DFT results

Formula & Case & Functional & Remark & IR intensity per cell summed over both in-plane directions [km/mol] \\
\hline
H/Si(110) (H-capped everywhere but the reacting site) & band of the antisymmetric Si-Cl stretch of Cl bonded to Si (one mode per cell) at the reacting site after the step SiH2Cl2(g) → SiHCl2* + H* (at two bonded surface atoms (bare Si and bare Si)), 1.3 nm² per periodic cell & PBEsol & not checked against measurements; the product may have lower forms; rough, from few k-points & 130 \\